r2SCAN+rVV10 predicts that Sc3InO2 in Pmmn has a DOS near EF (about ±0.4 eV) of 0.338 states/eV per atom.

HSEsol predicts that a neutral Zr vacancy (next to 5 Ge, 5 Ti and 5 Zr) in Zr5Ti5Ge6 in Amm2 (32-atom cell) has a DOS near EF (about ±0.4 eV) of 0.429 states/eV per atom.

hybrid DFT (HSE06) predicts that the Va(Y)^{×} defect (12-fold site) in Y3Ru3Ga8 in C2/m (28-atom host supercell) has a DOS near EF (about ±0.4 eV) of 0.428 states/eV per atom.

hybrid DFT (HSE06) gives Nb2Mo16C9 in Cm (distant dopant pair) a DOS near EF (about ±0.4 eV) of 0.466 states/eV per atom.